- chalcopyrite CuBS2, temperature: 600, bands: hse06, doping: 21: Boltzmann transport at a constant relaxation time (r²SCAN's bands fitted to HSE06's, with spin-orbit coupling) Seebeck coefficient with 10²¹ electrons per cm³ at 600 K from the bands alone -71 μV/K, conductivity mass with 10²¹ electrons per cm³ at 600 K 0.50 mₑ, complexity factor with 10²¹ electrons per cm³ at 600 K 3.8, peak power factor with electrons at 600 K for 10 fs 27.2 μW/(cm K²), peak power factor with electrons at 600 K for 10 fs along the best axis 34.8 μW/(cm K²), ratio of the best axis's peak power factor with electrons at 600 K to the worst axis's at that doping 1.3